{"formula": "amorphous In-Ga oxide (In:Ga = 1:1)", "case": "In atom (bonded to 5 O; 3.73 Å from the defect) at an O vacancy holding one H (charge -1; as H on metal; the missing O was bonded to 2 In and 1 Ga; nearest metals Ga at 1.5 Å, In at 1.8 Å, In at 2.3 Å, Ga at 3.0 Å and Ga at 3.3 Å)", "xc": "r2SCAN", "remark": "not checked against measurements; a learned potential made the glass; it may ionize in a larger cell; metals trap two of the electrons, and in HSE06 such forms are almost never as stable as charge +1; without the cell's charged background, about 0.2 eV higher per unit of positive charge; with the core hole its sign may differ", "initial-state In 1s core-level binding energy shift relative to the In average in the defect-free film [eV]": 0.14, "In 1s binding energy shift in the initial-state approximation, relative to the same atom without the defect [eV]": 0.05}
{"formula": "bixbyite indium(III) oxide", "sg": "Ia-3, No. 206", "case": "technetium atom occupying an indium lattice site, charge +2, spin 1, on the In site with 6 O at a mean 2.19 Å, about C2 symmetry, nucleus: In with 6 O at 2.12 to 2.31 Å, 3.38 Å from the atom with the most spin, mean of 2 alike", "xc": "DD-PBE0 on HSE06 geometries", "quadrupolar coupling constant CQ of ¹¹⁵In [MHz]": 131, "Voronoi spin population of the atom [electrons]": 0.008}
{"formula": "loss of SiH3 from adsorbed Si3H8, giving SiH3SiH2* and SiH3*, on Si-terminated NbSi2(10-12) already carrying 7.8 CH3O per nm²", "case": "periodic surface cell of 1.53 square nanometres", "xc": "r2SCAN+rVV10//rev-vdW-DF2", "remark": "the same calculation in rev-vdW-DF2 missed its lab check on clean surfaces' barriers; the surface itself rearranges; only an estimate, as no saddle converged; it binds differently on the clean surface; the clean surface's value is doubtful", "change in transition-state energy from the clean surface, with both energies relative to the gas [eV]": 4.04}
{"formula": "a-InGaZnO4 slab with a surface OH concentration of 6.9 per nm²", "case": "reaction O-H* + Sn(tBu)(NMe2)3 → O-Sn(tBu)(NMe2)2* + HNMe2 (first ligand exchange), computational cell spanning 1.16 nm^2", "xc": "HSE06-D3(BJ)//r2SCAN+rVV10", "remark": "not checked against measurements; one patch of a glass that a learned potential made", "ΔE_ads of the pre-reaction complex (negative when bound) [eV]": -1.77, "ΔE_rxn (separated reactants → separated products) [eV]": -1.62, "net energy change from isolated reactants to isolated products at the most favorable site examined [eV]": -2.14, "reaction energy from isolated reactants to adsorbed products (before desorption) [eV]": -2.23, "energy change on desorption of the product molecule (adsorbed → gas) [eV]": 0.61}
{"formula": "surface reaction MoO2I2_ads → MoOI2_ads + O_ads on Mo(110) with 14.3 × 10¹⁴ cm⁻² of preadsorbed Zn", "case": "periodic surface cell of 1.12 square nanometres", "xc": "harmonic transition-state theory on r2SCAN+rVV10//rev-vdW-DF2", "remark": "the same calculation in rev-vdW-DF2 missed its lab check on clean surfaces' barriers; DFT didn't follow the whole path; may be too fast, as any rise to the separated fragments isn't counted", "common logarithm of the reaction probability per molecule striking the surface from the gas at 300 °C": 0.0}
{"formula": "polar orthorhombic (Pca21) Hf0.5Zr0.5O2 with La on 6.25% of the cation sites and Ta on 6.25% of the cation sites", "case": "(001) film at +2% biaxial strain, one quasi-random Hf14Zr14La2Ta2O64 cell", "xc": "r2SCAN+rVV10", "remark": "not checked against measurements", "mean static k value at fixed strain": 28.4, "out-of-plane static dielectric constant at fixed strain": 29.0, "mean electronic dielectric constant": 4.91, "long-axis (a) static dielectric constant, strain-clamped": 22.4, "b-axis static k value at fixed strain": 33.7, "static relative permittivity εr along the polar c-axis at constant strain": 29.0}
{"formula": "AlN(10-10) with all Al on-top sites singly occupied by NH2 and all N on-top sites by H", "case": "band of the symmetric Hf-N stretch of NH2 bonded to Hf (one mode per cell) at the reacting site before the step N-H* + N-Hf(NH2)3* → (N)2Hf(NH2)2* + NH3 (earlier: HfCl4 binds at N-H and loses Cl as HCl, then NH3 replaces the grafted group's Cl with NH2, releasing HCl (three times)), slab model with a cell area of 0.9 nm²", "xc": "PBEsol", "remark": "another conformer than in r2SCAN+rVV10", "ν̃_harm [cm^-1]": 584}
{"formula": "diamond cubic Si", "sg": "Fd-3m", "case": "Bi on Si's site next to Te on Si's site, net spin 1 μB at charge +2 and 0 μB at charge +1", "xc": "HSE06", "remark": "one charge is never the lowest (negative U); it has rearranged away from the named sites; the pair isn't bound at some charges", "mass-weighted lattice relaxation ΔQ between the +2 and +1 charge states [amu^½ Å]": 9.40, "maximum displacement of any atom between the q = +2 and q = +1 geometries [Å]": 0.62}
{"formula": "clean Ru(0001) surface", "case": "C atom (bonded to 3 H and C; one of 4 alike) of intact adsorbed Zr(NEtMe)4, θ = 0.63 nm⁻²", "xc": "PBEsol ΔSCF on r2SCAN+rVV10 geometries", "remark": "its lab check passed, but had no case like this", "BE(C 1s) relative to the Fermi edge with single-line experimental calibration [eV]": 284.60}
{"formula": "anatase (titania)", "case": "cobalt atom occupying a titanium lattice site, charge -1, spin 2, about Cs symmetry, nucleus: O with 2 Ti at 1.87 to 1.88 Å and 1 Co at 2.09 Å, 2.09 Å from the atom with the most spin", "xc": "PBEsol on HSE06 geometries", "a_iso(¹⁷O) [MHz]": -11.1, "anisotropic ¹⁷O hyperfine coupling constant b (A∥ = a + 2b) [MHz]": -3.73, "eQV_zz/h at the ¹⁷O nucleus [MHz]": 1.34, "Voronoi spin population of the atom [electrons]": 0.106}
{"formula": "gaseous Mo(CH2CHCH2)3(CH3)", "xc": "ωB97X-D3(BJ)", "dipole moment μ [D]": 1.16}
{"formula": "hydroxylated (0001) slab of wurtzite ZnO (bridging OH: 5.6 nm⁻²)", "case": "Al atom (bonded to 3 Cl, and to 2 O of the surface) of intact adsorbed AlCl3, θ = 0.92 nm⁻²", "xc": "r2SCAN on r2SCAN+rVV10 geometries", "remark": "the slab has an unscreened polarization field; partly dissociated, with a bond stretched by over 18%; at best metastable, as a reacted form is lower; a bond of the surface opens", "ground-state Bader charge of Al [e]": 2.44, "atoms-in-molecules (AIM) charge on Al with the core vacancy present and its charge counted [e]": 2.70, "core-hole-induced increase in the adsorbate's Bader electron count (overestimates CT)": 0.32}
{"formula": "atomic H adsorbed on Co/Si-terminated CoSi(100) precovered with 1.9 (EtCp) per nm²", "case": "periodic surface cell of 1.56 square nanometres", "xc": "rev-vdW-DF2", "shortest interfacial H–Co bond, adsorbate H to surface Co [Å]": 1.51}
{"formula": "baddeleyite-type hafnia", "case": "pair made of a tantalum atom occupying a hafnium lattice site and a lanthanum atom occupying a hafnium lattice site, charge -1, spin 1/2, about C1 symmetry, nucleus: O with 3 Hf at 2.07 to 2.34 Å, 1 Ta at 2.25 Å and 1 O at 2.38 Å, 2.25 Å from the atom with the most spin", "xc": "r2SCAN on HSE06 geometries", "Voronoi spin population of the atom [electrons]": 0.037}
{"formula": "β-Si3N4(0001) surface with 6.0 NH2/nm² and 6.0 NH/nm²", "case": "reaction N-H* + Zr(OMe)4 → N-Zr(OMe)3* + MeOH (first ligand exchange), computational cell spanning 1.50 nm^2", "xc": "HSE06-D3(BJ)//r2SCAN+rVV10 with a ωB97M-V cluster correction", "remark": "not checked against measurements", "ΔE_ads of the pre-reaction complex (negative when bound) [eV]": -1.23, "ΔE_rxn (separated reactants → separated products) [eV]": 0.12, "reaction energy from isolated reactants to adsorbed products (before desorption) [eV]": -0.79, "energy change on desorption of the product molecule (adsorbed → gas) [eV]": 0.91}
{"formula": "amorphous mixed oxide of indium, gallium and zinc in the atomic proportions 2:1:1", "case": "In atom (neighbours O at 2.03, 2.07, 2.12, 2.15 and 2.16 Å; nearest metal In at 3.14 Å; 4.92 Å from the defect) at an O vacancy with one H 3.2 Å away (charge 0; as H on metal; the missing O was bonded to 2 Ga and 1 Zn; the metals nearest to the vacant site are Ga at 1.8 Å, In at 1.9 Å, Zn at 1.9 Å, Ga at 3.2 Å and Ga at 3.3 Å)", "xc": "HSE06 on r2SCAN geometries", "remark": "not checked against measurements; a learned potential made the glass; this method's Ga and In couplings were 30 to 70% too small in two measured radicals; the isotropic part lacks core polarization; this form is never the stable one in HSE06", "isotropic hyperfine parameter a for In-115 [MHz]": 83.0, "principal ¹¹⁵In hyperfine coupling constant of least magnitude [MHz]": 81.0, "principal ¹¹⁵In hyperfine coupling constant of intermediate magnitude [MHz]": 81.0, "largest-magnitude principal value of the ¹¹⁵In hyperfine tensor [MHz]": 87.0}
{"formula": "low-cristobalite SiO2(101) carrying 4.9 single (Q³) SiOH groups per 100 Å²", "case": "reaction Ta-O-H* + GaMe3 → Ta-O-GaMe2* + CH4 (next cycle's ligand exchange; following O-H* + TaCl5 → O-TaCl4* + HCl and then O-TaCl4* + H2O → O-TaCl3(OH)* + HCl and then O-TaCl3(OH)* + H2O → O-TaCl2(OH)2* + HCl and then O-TaCl2(OH)2* + H2O → O-TaCl(OH)3* + HCl and then O-TaCl(OH)3* + H2O → O-Ta(OH)4* + HCl; the grafted Ta is bonded to one O and one OH of the surface), computational cell spanning 1.63 nm^2", "xc": "r2SCAN+rVV10", "remark": "not checked against measurements; other bonds change too", "ΔE_rxn (separated reactants → separated products) [eV]": -1.78, "reaction energy from isolated reactants to adsorbed products (before desorption) [eV]": -1.99, "energy change on desorption of the product molecule (adsorbed → gas) [eV]": 0.21}
{"formula": "CuAu-ordered GaAlAs2", "case": "manganese in an interstitial position, alloy with ordered site occupancies", "xc": "r2SCAN", "Q_Bader(Mn), q = +2 [e]": 0.93, "Q_Bader(Mn), q = +1 [e]": 0.75, "Q_Bader(Mn), q = 0 [e]": 0.51}
{"formula": "SiO2/Si0.75Ge0.25(001) stack (unstrained substrate)", "case": "O atom (bonded to 2 Si at 1.62 to 1.68 Å with an angle of 116°; 3.0 Å from the defect's centre; 0.4 Å into the amorphous SiO2 from the interface) at a Ge dangling bond (backed by two Si and one Ge) (charge 0; spin moment 1 μB; 1.4 Å into the Si0.75Ge0.25 from the interface) in a stack", "xc": "HSE06", "remark": "one small model of the interface; the alloy is an ordered stand-in", "IAO partial charge on O in the ground state [e]": -0.90}
{"formula": "In-Zn-O in the amorphous phase (In:Zn at. ratio 5:1)", "case": "O atom (neighbours Zn at 2.12 Å (which has 5 O), In at 2.13 Å (5 O), In at 2.14 Å (5 O), In at 2.21 Å (5 O); 2.67 Å from the defect) at interstitial H (charge -1; as H on metal; nearest metals In at 1.9 Å, In at 1.9 Å, In at 3.2 Å, In at 3.2 Å and In at 3.5 Å)", "xc": "r2SCAN ΔSCF", "remark": "not checked against measurements; a learned potential made the glass; usually not the lowest form at this charge; includes a lasting rearrangement of the glass; without the cell's charged background, about 0.2 eV higher per unit of positive charge", "O 1s chemical shift in binding energy, referenced to the average of all O sites in the defect-free film [eV]": -0.05}
{"formula": "HfZrO4", "sg": "Pc", "case": "Au on Hf's site, net spin 1 μB at charge -2 and 0 μB at charge -3", "xc": "HSE06", "remark": "it has rearranged away from the named sites; one vibration describes it poorly; the host also self-traps holes; such barriers missed their lab check, and real ones can be far lower", "ΔEb for hole capture, q = -3 (classical, from potential energy curves along the configuration coordinate) [eV]": 1.48, "Marcus-theory energy barrier to hole capture, initial charge -3 [eV]": 0.48}
{"formula": "bare Ta(110)", "case": "C atom (bonded to H, 2 C and O) of intact adsorbed iPrOH, coverage 0.81 per nm²", "xc": "RPBE ΔSCF on r2SCAN+rVV10 geometries", "remark": "at best metastable, as a reacted form is lower", "BE(C 1s) relative to the Fermi edge with single-line experimental calibration [eV]": 286.58}
{"formula": "hydrogenated amorphous silicon, with 10% H (modelled as H12Si108)", "case": "reaction Si-Si + H2S → Si-SH + H-Si of one molecule with one Si-Si bond, at one 2.39 Å bond picked for a low transition state, with the attacked Si bonded to 4 Si, and the leaving Si to 4 Si at angles of 94°, 120° and 124° to the bond, at the transition state", "xc": "r2SCAN+rVV10", "remark": "a learned potential made the glass; other bonds change too", "imag. freq. (rest of host fixed) [cm^-1]": 934, "distance between the attacked and leaving Si atoms [Å]": 2.59, "distance of the molecule's sulfur atom from the attacked silicon atom [Å]": 2.59, "distance of the transferred hydrogen atom from the molecule's sulfur atom [Å]": 1.77, "Si(leaving)–H(transferred) distance [Å]": 1.85}
{"formula": "an O vacancy holding one H in amorphous In-Si oxide (In:Si = 14:1)", "case": "mean over sites", "xc": "HSE06", "remark": "a learned potential made the glass; not checked against measurements; in r2SCAN it would probably ionise first at some sites", "lowest elementary-step barrier for H leaving a metal to become a hydroxyl, charge +1 [eV]": 1.06, "easiest single-hop barrier for hydrogen migration among the metal cations, charge state +1 [eV]": 1.48}